Computed values

DFT (r2SCAN) predicts that Bi₄RuNb₁₁O₃₆ (P1̄, triclinic) has a bulk modulus B0 of 103 GPa.
DFT (r2SCAN) predicts that B1 VC has a bulk modulus B0 of 323 GPa.
DFT (r2SCAN) predicts that Li2PbCd13Se16 (I-42m) has a bulk modulus B0 of 43 GPa.
r2SCAN+U gives Ca₂Fe₂O₅ (R3̄m, rhombohedral) a bulk modulus B0 of 137 GPa.
DFT (r2SCAN) gives hexagonal Y₂O₂S a bulk modulus B0 of 127 GPa.
r2SCAN+rVV10 predicts that TlSc3(BO3)4 (R32) has a bulk modulus B0 of 161 GPa.
r2SCAN+U+rVV10 predicts that CaCuMg₁₄O₁₆ (Pmmm, orthorhombic) has a bulk modulus B0 of 165 GPa.
r2SCAN+rVV10 gives RhBi3 (Im-3) a bulk modulus B0 of 83 GPa.
DFT (r2SCAN) gives Li2Cu2SiTe3Se (Pnma) a bulk modulus B0 of 42 GPa.
DFT (r2SCAN) predicts that ordered Hf₀.₅Zr₀.₅O₂ (Pmma, orthorhombic) has a bulk modulus B0 of 190 GPa.
DFT (r2SCAN) gives LiMg₆V₆O₁₃ (R3̄, rhombohedral) a bulk modulus B0 of 175 GPa.
r2SCAN+rVV10 predicts that CrB-type YCo has a bulk modulus B0 of 72 GPa.
r2SCAN+D4 gives PtTe (R3̄m, rhombohedral) a bulk modulus B0 of 65 GPa.
DFT (r2SCAN) gives KHf₂N₃ (P3̄m1, trigonal) a bulk modulus B0 of 144 GPa.
DFT (r2SCAN) predicts that Hf2FeIr5B2 (P4/mbm) has a bulk modulus B0 of 277 GPa.
DFT (r2SCAN) predicts that ferroelectric KH₂PO₄ has a bulk modulus B0 of 29 GPa. In the lab, KH2PO4 (tetragonal, I-42d) shows a bulk modulus of 26.7 GPa (single crystal, 293 K, Reuss value from single-crystal elastic constants).
r2SCAN+rVV10 predicts that SrCu₂GeSe₄ (P3₁21, trigonal) has a bulk modulus B0 of 54 GPa.
DFT (r2SCAN) predicts that MoFe₆Sb₄ (I4/mmm, tetragonal) has a bulk modulus B0 of 78 GPa.
r2SCAN+rVV10 gives KLaTe₂ (R3̄m, rhombohedral) a bulk modulus B0 of 29 GPa.
r2SCAN+rVV10 predicts that AgZnBeAlTe₄ (Pc, monoclinic) has a bulk modulus B0 of 53 GPa.
DFT (LDA) gives Rb2Te3 (Immm) a bulk modulus B0 of 23 GPa.
DFT (r2SCAN) predicts that Rh₄CuCd₅ (P4/m, tetragonal) has a bulk modulus B0 of 141 GPa.
DFT (r2SCAN) predicts that Mn₂Ga₃ (P4/m, tetragonal) has a bulk modulus B0 of 90 GPa.
DFT (r2SCAN) predicts that Na₂NiGa₆Al₂₀O₄₁ (C2/m, monoclinic) has a bulk modulus B0 of 169 GPa.